Relaxed structures from a DFT study of Ni on In's site at the In core of the 30° Shockley partial in InP (F-43m)

They can include metastable forms and reference structures, such as a clean host or a free molecule. Learned potentials proposed many of the starting structures, and made any amorphous part.

The defect in the dipole's cell (In287NiP288, charge +1, net moment 2 μB), relaxed in r2SCAN:
576
Lattice="22.3452 -20.4671 0.9988 21.172 20.4671 -0.9253 0 0 16.707" pbc="T T T"
P 13.005 9.793 -0.399
In 29.911 10.633 -0.336
In 15.427 10.654 -0.286
P 15.449 13.225 -0.283
P 17.895 6.392 -0.219
P 25.141 6.374 -0.177
In 20.315 7.229 -0.18
In 27.543 7.226 -0.235
P 20.283 9.785 -0.205
P 27.512 9.779 -0.248
In 22.698 10.628 -0.198
P 22.698 13.185 -0.168
In 25.105 14.033 -0.2
In 17.879 14.057 -0.193
P 22.809 2.967 -0.087
In 17.971 3.839 -0.142
In 25.211 3.82 -0.106
P 17.944 16.619 -0.119
P 25.128 16.589 -0.122
In 20.373 17.477 -0.081
In 15.864 0.443 0.044
P 13.526 -0.481 0.143
P 20.543 -0.431 0.057
In 22.948 0.414 0.051
P 18.297 -3.833 0.21
In 20.704 -2.984 0.18
In 13.55 -3.036 0.294
In 27.998 -2.987 0.256
P 30.525 -7.229 0.403
P 32.959 -3.737 0.385
In 11.178 -6.571 0.482
In 32.939 -6.323 0.493
P 11.228 -4.055 0.493
P 8.74 -7.292 0.62
In 6.347 -3.014 0.735
In 35.397 -2.949 0.814
P 6.39 -0.449 0.87
In 4.056 0.466 0.985
P 42.892 -0.426 1.057
In 40.481 0.433 1.084
P 35.625 -0.4 1.187
P 4.407 3 1.238
In 6.859 3.83 1.303
P 6.92 6.387 1.422
In 35.937 3.906 1.484
P 35.969 6.448 1.543
P 9.975 -0.641 1.631
In 9.358 7.202 1.621
P 11.894 2.92 1.721
P 33.524 3.146 1.704
In 31.159 7.25 1.689
P 31.139 9.801 1.726
In 11.791 10.668 1.67
P 14.244 6.386 1.77
P 28.764 6.389 1.845
P 16.646 9.802 1.815
In 26.312 10.625 1.849
In 14.304 3.827 1.852
In 28.817 3.836 1.909
P 21.526 6.377 1.917
In 16.666 7.24 1.854
In 23.937 7.222 1.912
P 23.904 9.779 1.889
In 19.069 10.641 1.877
P 19.082 13.203 1.901
P 26.305 13.181 1.875
In 21.5 14.049 1.924
P 19.187 2.978 1.969
P 26.427 2.968 1.987
In 21.599 3.822 1.993
P 21.555 16.609 2.005
In 23.97 17.47 1.987
P 31.285 -0.453 2.103
P 24.185 -0.442 2.141
In 12.245 0.408 2.145
In 26.581 0.418 2.12
In 33.526 0.668 2.127
In 21.924 -16.62 2.226
P 16.956 -0.426 2.195
In 19.358 0.428 2.154
P 19.509 -17.482 2.259
P 21.999 -14.063 2.323
In 24.417 -13.212 2.335
In 21.996 -6.391 2.344
P 21.932 -3.836 2.274
In 17.105 -2.98 2.304
In 24.345 -2.994 2.288
In 17.203 -13.186 2.383
P 24.442 -10.653 2.371
P 17.202 -10.635 2.419
In 19.611 -9.79 2.371
In 26.864 -9.81 2.421
P 19.585 -7.235 2.359
P 26.856 -7.249 2.395
In 14.753 -6.407 2.445
P 14.711 -3.85 2.409
P 29.236 -3.839 2.379
In 31.661 -2.979 2.433
In 29.277 -6.401 2.473
In 9.963 -3.107 2.476
P 31.724 -10.688 2.567
In 12.376 -9.826 2.558
P 12.358 -7.277 2.605
P 34.157 -7.22 2.606
In 7.537 -6.447 2.719
In 36.591 -6.403 2.811
P 7.561 -3.894 2.774
In 7.822 0.426 2.8
P 36.649 -3.838 2.883
In 39.096 -3.01 2.986
P 2.942 -0.435 3.082
In 0.545 0.436 3.122
P 39.348 -0.457 3.193
In 36.985 0.423 3.248
P 8.135 2.926 3.375
P 37.104 2.983 3.539
In 10.593 3.723 3.748
P 10.583 6.308 3.732
In 34.779 7.274 3.652
In 32.346 3.991 3.813
P 32.352 6.509 3.804
In 12.999 7.213 3.841
P 13.002 9.788 3.779
In 29.938 10.63 3.833
In 27.562 7.234 3.94
P 27.528 9.788 3.927
In 15.427 10.64 3.9
P 15.449 13.207 3.915
P 15.527 2.972 3.978
P 30.018 2.98 4.002
In 17.953 3.823 4.038
P 17.885 6.382 3.956
P 25.158 6.377 3.999
In 20.305 7.227 3.996
P 20.282 9.786 3.967
In 22.697 10.636 3.977
P 22.709 13.196 4.003
In 17.876 14.044 3.995
In 25.121 14.052 3.974
P 25.185 16.614 4.048
P 22.825 2.97 4.089
In 25.226 3.821 4.072
P 17.936 16.605 4.083
In 20.36 17.465 4.105
P 20.601 -0.433 4.23
In 15.665 0.426 4.245
In 22.999 0.42 4.23
In 30.102 0.42 4.2
P 23.118 -17.476 4.313
In 25.543 -16.616 4.328
P 27.739 -0.458 4.251
In 18.331 -16.614 4.366
P 25.623 -14.059 4.428
In 20.8 -13.203 4.419
P 23.208 -7.241 4.441
P 18.323 -3.837 4.386
P 25.568 -3.847 4.396
In 20.725 -2.986 4.358
In 27.987 -3.005 4.444
P 13.225 -0.437 4.371
P 18.39 -14.056 4.459
In 28.049 -13.215 4.501
P 28.086 -10.652 4.521
P 20.813 -10.645 4.458
In 16.004 -9.796 4.52
In 23.228 -9.799 4.457
P 15.978 -7.246 4.517
In 18.381 -6.391 4.45
In 25.627 -6.404 4.472
In 13.477 -2.989 4.476
P 13.604 -10.654 4.616
In 30.514 -9.807 4.637
P 30.526 -7.232 4.58
P 32.979 -3.754 4.573
In 11.116 -6.367 4.667
In 32.947 -6.342 4.674
P 11.059 -3.775 4.686
P 8.739 -7.28 4.795
In 6.432 -3.005 4.902
In 35.439 -2.998 4.982
P 6.726 -0.443 4.99
In 4.278 0.425 5.117
P 42.863 -0.441 5.267
In 40.478 0.438 5.33
In 33.552 0.658 5.312
P 35.798 -0.462 5.356
P 4.44 2.979 5.398
In 6.881 3.813 5.458
In 35.969 3.912 5.65
P 6.93 6.376 5.584
P 35.979 6.452 5.729
In 9.362 7.202 5.79
In 11.792 10.668 5.849
P 11.842 2.885 5.928
P 33.569 3.12 5.866
In 31.155 7.269 5.931
P 31.138 9.814 5.923
In 14.274 3.796 6.041
P 14.229 6.361 5.952
P 28.765 6.389 6.029
In 16.655 7.221 6.033
P 16.644 9.784 5.997
In 26.31 10.621 6.021
P 19.192 2.979 6.14
In 28.819 3.835 6.086
P 21.527 6.379 6.089
In 23.938 7.223 6.082
P 23.901 9.778 6.062
In 19.068 10.628 6.054
P 19.09 13.188 6.078
P 26.297 13.175 6.054
In 21.506 14.044 6.097
In 23.981 17.475 6.146
P 26.432 2.965 6.172
In 21.604 3.824 6.164
P 21.569 16.603 6.174
P 16.976 -0.434 6.291
P 24.19 -0.44 6.346
P 31.45 -0.402 6.268
In 19.372 0.429 6.287
P 19.509 -17.475 6.449
In 21.923 -16.612 6.41
In 26.589 0.415 6.352
P 21.999 -14.055 6.503
In 24.415 -13.199 6.515
P 24.445 -10.642 6.548
P 19.585 -7.232 6.544
In 21.997 -6.39 6.527
P 14.712 -3.857 6.535
P 21.933 -3.834 6.461
In 17.105 -2.986 6.46
In 24.346 -2.993 6.472
In 17.214 -13.181 6.563
P 17.205 -10.631 6.605
In 19.614 -9.787 6.554
In 26.867 -9.8 6.602
P 26.864 -7.239 6.572
In 14.76 -6.411 6.604
P 29.258 -3.824 6.556
In 31.682 -2.947 6.608
In 12.104 0.4 6.566
P 31.726 -10.689 6.743
In 12.378 -9.827 6.7
P 12.362 -7.28 6.696
In 29.288 -6.39 6.65
P 34.157 -7.221 6.793
In 7.531 -6.464 6.902
In 9.926 -3.107 6.914
In 36.589 -6.4 7.003
P 7.528 -3.915 6.991
P 36.638 -3.833 7.094
In 39.081 -2.992 7.177
P 2.999 -0.429 7.176
In 0.607 0.439 7.249
In 7.676 0.442 7.225
P 39.263 -0.431 7.409
In 36.876 0.488 7.525
P 8.088 2.961 7.576
P 9.93 -0.632 7.738
P 37.093 3.027 7.74
In 34.77 7.283 7.838
In 10.559 3.742 7.944
P 10.573 6.321 7.912
In 32.394 3.844 8.032
P 32.38 6.405 7.991
In 12.995 7.216 8.018
P 13.003 9.79 7.957
In 29.914 10.627 8.02
P 17.893 6.393 8.134
In 27.547 7.224 8.119
P 20.282 9.786 8.147
P 27.514 9.777 8.104
In 15.429 10.638 8.078
P 15.457 13.204 8.095
P 15.557 2.977 8.151
P 30.019 2.993 8.187
In 17.969 3.84 8.21
In 25.216 3.82 8.249
P 25.144 6.374 8.175
In 20.313 7.23 8.172
In 22.696 10.629 8.154
P 22.696 13.186 8.184
In 17.886 14.042 8.167
In 25.104 14.034 8.152
P 17.959 16.602 8.245
P 25.127 16.59 8.23
P 22.814 2.968 8.266
In 20.385 17.47 8.278
P 20.552 -0.428 8.412
P 27.87 -0.432 8.429
In 15.862 0.443 8.397
In 22.96 0.415 8.413
In 30.275 0.463 8.387
P 23.139 -17.474 8.481
In 25.563 -16.615 8.488
In 20.708 -2.981 8.535
P 13.524 -0.481 8.496
In 18.336 -16.608 8.558
P 18.395 -14.052 8.641
P 25.631 -14.058 8.595
In 20.805 -13.199 8.601
P 20.821 -10.642 8.637
In 23.235 -9.794 8.637
P 23.219 -7.236 8.618
In 18.366 -6.386 8.63
In 25.638 -6.392 8.649
P 18.3 -3.829 8.565
P 25.586 -3.834 8.572
In 13.55 -3.037 8.648
In 28.006 -2.987 8.622
In 28.06 -13.224 8.668
P 28.09 -10.657 8.696
In 15.988 -9.791 8.7
P 15.958 -7.236 8.698
P 13.577 -10.631 8.796
In 30.516 -9.807 8.814
P 30.527 -7.231 8.759
In 11.178 -6.571 8.836
P 11.227 -4.055 8.846
P 32.97 -3.739 8.759
In 32.944 -6.327 8.855
P 8.741 -7.297 8.973
In 6.347 -3.014 9.086
In 35.421 -2.938 9.18
P 6.389 -0.449 9.222
In 4.055 0.467 9.337
P 42.951 -0.437 9.42
In 40.56 0.432 9.464
P 35.635 -0.397 9.585
P 4.406 3.001 9.59
In 6.859 3.831 9.656
P 6.92 6.388 9.776
In 35.96 3.909 9.877
P 35.979 6.451 9.908
P 9.973 -0.641 9.982
In 9.358 7.203 9.975
In 11.792 10.672 10.026
P 11.892 2.92 10.074
P 14.243 6.384 10.124
In 31.159 7.256 10.08
P 31.139 9.805 10.09
P 33.575 3.088 10.153
In 14.302 3.826 10.205
P 28.763 6.39 10.201
In 16.667 7.235 10.211
P 16.649 9.795 10.178
P 23.903 9.78 10.241
In 19.071 10.636 10.234
In 26.31 10.627 10.199
P 26.304 13.182 10.227
P 19.185 2.978 10.32
P 26.428 2.966 10.34
In 21.598 3.824 10.342
In 28.815 3.838 10.282
P 21.524 6.379 10.268
In 23.935 7.224 10.263
P 19.087 13.196 10.261
In 21.504 14.045 10.281
In 23.974 17.469 10.344
P 21.561 16.605 10.365
P 16.953 -0.426 10.547
P 24.21 -0.436 10.498
In 12.243 0.408 10.498
In 19.355 0.429 10.504
In 26.618 0.416 10.494
P 19.533 -17.48 10.622
In 21.942 -16.615 10.583
P 21.937 -3.831 10.628
In 24.351 -2.988 10.644
P 31.402 -0.416 10.555
P 22.007 -14.058 10.68
In 17.211 -13.182 10.742
In 24.424 -13.207 10.69
P 24.447 -10.648 10.726
In 19.615 -9.786 10.726
P 19.588 -7.231 10.713
P 26.861 -7.242 10.749
In 22 -6.386 10.699
P 29.246 -3.828 10.738
In 17.105 -2.979 10.658
P 17.206 -10.631 10.775
In 26.868 -9.803 10.775
In 14.753 -6.405 10.8
In 29.282 -6.391 10.827
P 14.71 -3.849 10.763
In 9.962 -3.106 10.828
In 31.669 -2.961 10.809
P 31.725 -10.686 10.924
In 12.375 -9.823 10.917
In 33.674 0.649 10.92
P 12.358 -7.274 10.96
P 34.156 -7.217 10.969
In 7.535 -6.445 11.069
P 7.559 -3.892 11.126
In 36.588 -6.392 11.175
In 7.821 0.426 11.153
P 36.647 -3.828 11.256
In 39.102 -3.024 11.342
P 2.96 -0.438 11.443
In 0.569 0.437 11.493
P 39.416 -0.479 11.551
In 37.073 0.408 11.591
P 8.135 2.926 11.728
P 37.143 2.974 11.906
In 34.773 7.27 12.016
In 10.593 3.723 12.102
P 10.584 6.308 12.086
P 13.003 9.789 12.133
In 32.367 3.951 12.241
P 32.357 6.479 12.177
In 13 7.214 12.195
In 29.93 10.642 12.189
P 15.527 2.971 12.331
P 17.886 6.379 12.312
P 25.152 6.379 12.349
In 27.555 7.238 12.292
P 20.284 9.784 12.324
P 27.524 9.792 12.279
In 15.426 10.645 12.257
In 22.699 10.634 12.331
P 15.449 13.212 12.272
In 25.123 14.051 12.328
P 22.818 2.971 12.439
P 30.01 2.992 12.363
In 17.953 3.821 12.392
In 25.219 3.823 12.421
In 20.306 7.225 12.35
P 22.712 13.195 12.36
In 17.878 14.043 12.353
P 17.937 16.602 12.445
P 25.187 16.613 12.405
In 20.361 17.463 12.463
P 20.596 -0.434 12.578
P 27.799 -0.434 12.619
In 15.664 0.426 12.597
In 22.993 0.42 12.572
In 30.192 0.443 12.646
P 23.127 -17.474 12.673
In 18.349 -16.605 12.727
In 25.55 -16.614 12.685
P 18.322 -3.839 12.739
P 25.579 -3.837 12.75
In 20.724 -2.987 12.711
P 13.223 -0.437 12.724
P 18.399 -14.05 12.816
P 25.627 -14.056 12.784
In 20.807 -13.197 12.776
P 20.817 -10.64 12.813
In 23.232 -9.793 12.812
P 23.214 -7.235 12.795
In 18.38 -6.393 12.804
In 25.634 -6.394 12.827
In 13.476 -2.988 12.829
In 27.997 -2.981 12.804
In 28.052 -13.211 12.855
P 28.088 -10.648 12.875
In 16.002 -9.799 12.876
P 15.977 -7.248 12.871
P 30.526 -7.226 12.934
P 32.965 -3.747 12.936
P 13.602 -10.658 12.972
In 30.514 -9.8 12.992
In 11.114 -6.363 13.022
In 32.942 -6.327 13.034
P 11.058 -3.771 13.039
P 8.736 -7.27 13.148
In 6.433 -3.004 13.256
In 35.391 -2.875 13.295
P 6.731 -0.443 13.347
P 35.525 -0.284 13.509
In 4.284 0.426 13.48
P 42.871 -0.444 13.63
In 40.488 0.438 13.699
Ni 33.534 0.584 13.75
P 4.443 2.98 13.756
In 6.883 3.814 13.813
P 6.932 6.377 13.938
In 35.869 3.843 13.984
P 35.957 6.4 14.077
In 9.364 7.205 14.144
P 33.556 2.799 14.16
In 11.794 10.675 14.202
P 11.843 2.886 14.282
P 14.23 6.362 14.306
In 31.147 7.283 14.275
P 16.646 9.785 14.35
P 31.133 9.825 14.273
In 14.275 3.796 14.394
In 28.8 3.845 14.436
P 21.526 6.378 14.444
P 28.756 6.399 14.379
In 16.656 7.222 14.387
In 23.937 7.222 14.436
P 23.901 9.777 14.417
In 19.07 10.629 14.409
In 26.309 10.621 14.375
P 19.091 13.189 14.435
P 26.298 13.175 14.409
P 19.191 2.978 14.494
P 26.415 2.967 14.52
In 21.602 3.823 14.516
In 21.507 14.044 14.453
P 21.569 16.603 14.531
In 23.981 17.475 14.502
P 16.974 -0.435 14.643
In 19.369 0.427 14.637
P 24.17 -0.444 14.688
P 31.638 -0.262 14.652
In 26.563 0.414 14.677
P 19.521 -17.475 14.808
In 21.931 -16.61 14.77
P 21.929 -3.839 14.813
In 17.104 -2.987 14.813
In 24.342 -2.995 14.822
P 22.004 -14.053 14.858
In 17.188 -13.208 14.915
In 24.419 -13.195 14.869
P 24.45 -10.636 14.902
In 19.605 -9.798 14.907
P 19.58 -7.241 14.897
P 26.876 -7.225 14.925
In 21.993 -6.395 14.88
P 14.712 -3.857 14.889
P 29.283 -3.789 14.908
In 31.694 -2.824 14.948
In 12.106 0.401 14.92
P 17.195 -10.651 14.958
In 26.873 -9.789 14.955
P 12.361 -7.278 15.049
In 14.759 -6.412 14.957
In 29.3 -6.36 15.002
P 31.728 -10.685 15.096
In 12.375 -9.826 15.052
P 34.156 -7.215 15.143
In 7.529 -6.459 15.257
In 36.576 -6.35 15.333
P 7.529 -3.911 15.347
In 9.927 -3.105 15.269
P 36.608 -3.77 15.402
In 39.061 -2.97 15.517
P 2.995 -0.429 15.535
In 0.601 0.437 15.614
In 7.679 0.443 15.581
P 39.162 -0.406 15.719
In 36.727 0.492 15.73
P 8.09 2.962 15.931
P 9.932 -0.632 16.095
P 37.065 3.013 16.069
In 32.398 3.805 16.212
In 34.757 7.271 16.172
In 10.561 3.743 16.298
P 10.575 6.323 16.265
P 32.373 6.38 16.307
In 12.997 7.218 16.371
P 15.558 2.977 16.505
P 30.006 2.999 16.522
In 30.198 0.455 16.62
P 23.14 -17.476 16.841
In 25.563 -16.615 16.845
P 27.81 -0.439 16.761
In 18.307 -16.618 16.897
P 25.631 -14.058 16.949
P 25.58 -3.84 16.924
P 18.384 -14.061 16.991
In 20.794 -13.205 16.951
In 28.06 -13.223 17.021
P 28.09 -10.657 17.049
P 20.816 -10.648 16.989
In 15.984 -9.798 17.049
In 23.23 -9.798 16.989
P 23.216 -7.241 16.971
In 18.363 -6.39 16.982
In 25.634 -6.397 17
P 13.574 -10.641 17.145
P 15.955 -7.242 17.05
In 30.515 -9.805 17.164
